Computed values

crystal & symmetry & experimental value & theory & heat of formation [eV per atom] \\
\hline
nickel disulfide (NiS$_2$) & No. 58 & NiS2 (phase not stated): formation enthalpy = -0.49 eV/atom (298 K, from rhombic sulfur) & DFT (r2SCAN) & -0.42 \\
MgCoWCl7 & C2/m & - & r2SCAN+U+rVV10 & -1.38 \\
Ba$_4$Co$_2$Sc$_2$O$_{11}$ (barium cobalt scandium oxide) & No. 8 & - & r2SCAN+U & -2.71 \\
Li$_5$CuAs$_2$ (lithium copper arsenide) & No. 187 & - & r2SCAN+rVV10 & -0.69 \\